## BaMg10Ag2 (Fmmm)
r²SCAN results
C_abs/V of a small sphere in water (400–700 nm): 13 μm²/μm³
C_abs/V of a small sphere in water (700–1350 nm): 3.0 μm²/μm³